Computed values

compound & symmetry & system & functional & remark & defect formation enthalpy ΔHf [eV] \\
\hline
Ga1 In1 P2 & P3m1, trigonal & neutral indium vacancy (VIn), 36-atom host supercell, chemical potentials taken from the elemental phases & WC & doubtful: it includes the strain energy of another functional's geometry & 3.62 \\
GaAlP2 & R3m & neutral P vacancy (next to 3 Al and 1 Ga), 28-atom cell, from the pure elements & r2SCAN & doubtful: it includes the strain energy of another functional's geometry & 4.65 \\
galena (PbS) & - & neutral sulfur-on-lead antisite defect (SPb), in the sulfur-rich limit, using a cell of 32 atoms & PBEsol & - & 1.75 \\
C1 N2 Nb1 Ti2 & P3m1, trigonal & neutral carbon vacancy (VC), 24-atom host supercell, chemical potentials taken from the elemental phases & PBEsol & - & 0.98 \\
C1 Ge3 & P3m1, trigonal & neutral carbon vacancy (VC), in the germanium-rich limit, using a cell of 36 atoms & TPSS & doubtful: it includes the strain energy of another functional's geometry & -0.80 \\
In1 La6 Mg1 & Cm, monoclinic & neutral lanthanum vacancy (VLa) (site 4 of 6), 24-atom host supercell, chemical potentials taken from the elemental phases & PBE & - & 1.56 \\
Co2 Fe3 Ni1 & P4/mmm, tetragonal & neutral cobalt vacancy (VCo), 24-atom host supercell, chemical potentials taken from the elemental phases & MACE-MPA-0 (machine-learned potential) & - & 1.76 \\
Cd2 Hg1 S2 Se1 & P3m1, trigonal & neutral selenium-on-mercury antisite defect (SeHg), +1.6% biaxial epitaxial strain on (0001) (ordered-phase indexing), 24-atom simulation cell, elemental phases as reference & vdW-DF-cx & - & 1.81 \\
Ge1 Mg2 O6 Ti1 & R3, rhombohedral & neutral copper interstitial (Cu(i)), 40-atom host supercell, chemical potentials taken from the elemental phases & LDA & doubtful: it includes the strain energy of another functional's geometry & 3.85 \\
Ge1 N4 Si2 & Cc, monoclinic & neutral interstitial nitrogen (N(i)), 28-atom host supercell, chemical potentials taken from the elemental phases & WC & doubtful: it includes the strain energy of another functional's geometry & 4.08 \\
HfTaNb4N6 & Pm & neutral N vacancy (next to 5 Nb and 1 Ta), 24-atom cell, from the pure elements & PBEsol & - & 2.88 \\
Pb3Sn2S4Se & Cm & neutral Pb vacancy (site 2 of 3), 30-atom cell, from the pure elements & PET-MAD-S 1.6 (machine-learned potential) & - & 1.13 \\
TaW3 & Fm-3m & neutral W vacancy (next to 4 Ta and 4 W), 32-atom cell, Ta-rich & PET-MAD-S 1.6 (machine-learned potential) & - & 2.73 \\
C2 Ta1 V1 & P4/mmm, tetragonal & neutral nitrogen interstitial (N(i)), 32-atom host supercell, chemical potentials taken from the elemental phases & PBEsol & - & 3.60 \\
Ge3 S1 Te2 & Cm, monoclinic & neutral hydrogen interstitial (H(i)), 24-atom host supercell, chemical potentials taken from the elemental phases & SCAN & doubtful: it includes the strain energy of another functional's geometry & 1.04 \\
TiMoAl10 & P312 & neutral Al vacancy (site 3 of 5), 36-atom cell, from the pure elements & PBE & - & 2.05 \\
InAl2P2As & P3m1 & neutral Al vacancy (next to 1 As and 3 P), 24-atom cell, from the pure elements & PBEsol & - & 4.54 \\
Al1 As6 Ga6 Sb1 & P1, triclinic & neutral aluminum-on-gallium antisite defect (AlGa) (site 1 of 6), 28-atom host supercell, chemical potentials taken from the elemental phases & PBE & doubtful: it includes the strain energy of another functional's geometry & -0.21 \\
rock-salt TiC & Fm-3m, cubic & neutral carbon vacancy (VC), in the titanium-rich limit, using a cell of 32 atoms & PBEsol & - & -0.99 \\
SiC & Imm2 & neutral C interstitial, under -3% of biaxial strain in the (110) plane, 32-atom cell, C-rich & RPBE & doubtful: it includes the strain energy of another functional's geometry & 7.56 \\
Bi1 Sb1 Se1 Te2 & P1, triclinic & neutral antimony-on-bismuth antisite defect (SbBi) (next to 4 Se and 2 Te), 30-atom host supercell, chemical potentials taken from the elemental phases & LDA & doubtful: it includes the strain energy of another functional's geometry & 0.33 \\
Ru2 Si2 Y1 & I4/mmm, tetragonal & neutral ruthenium-on-yttrium antisite defect (RuY), 25-atom host supercell, chemical potentials taken from the elemental phases & r2SCAN & - & 4.69 \\
Te4 Ti1 Zn1 & P2/m, monoclinic & neutral tellurium vacancy (VTe) (4-fold site), 24-atom host supercell, chemical potentials taken from the elemental phases & PBEsol & - & 1.09 \\
Ge3 Si7 & P1, triclinic & neutral silicon vacancy (VSi) (site 2 of 7), in the germanium-rich limit, using a cell of 30 atoms & MACE-MPA-0 (machine-learned potential) & - & 2.51 \\
InGaO3 & R3c & neutral In-on-Ga antisite, 40-atom cell, from the pure elements & PBEsol & - & 1.02 \\
SnGeSiN4 & Pm & neutral Ge-on-Si antisite (site 1 of 2), 28-atom cell, from the pure elements & PET-MAD-S 1.6 (machine-learned potential) & - & 2.45 \\
O4 Ti1 Zr1 & Pmc2_1, orthorhombic & neutral oxygen vacancy (VO) (next to 2 Ti), 24-atom host supercell, chemical potentials taken from the elemental phases & MACE-MPA-0 (machine-learned potential) & doubtful & 5.89 \\
HfSiTe & P4/nmm & neutral Te vacancy, 24-atom cell, from the pure elements & PET-OMAD-S (machine-learned potential) & doubtful: it includes the strain energy of another functional's geometry & 2.92 \\
kochkarite (PbBi4Te7) & P-3m1, trigonal & neutral bismuth vacancy (VBi) (site 2 of 2), 36-atom host supercell, chemical potentials taken from the elemental phases & PBEsol+D3 & doubtful: it includes the strain energy of another functional's geometry & 2.98 \\
Ge1 La1 O5 Y1 & Pc, monoclinic & neutral hydrogen interstitial (H(i)), 32-atom host supercell, chemical potentials taken from the elemental phases & PBEsol & doubtful: it includes the strain energy of another functional's geometry & 1.63 \\
delta-Pd2Al3 & - & neutral palladium vacancy (VPd), in the aluminum-rich limit, using a cell of 30 atoms & PET-MAD-S 1.6 (machine-learned potential) & - & 0.77 \\
NaBi & P4/mmm & neutral Bi interstitial, 32-atom cell, Bi-rich & r2SCAN & doubtful: it includes the strain energy of another functional's geometry & 1.74 \\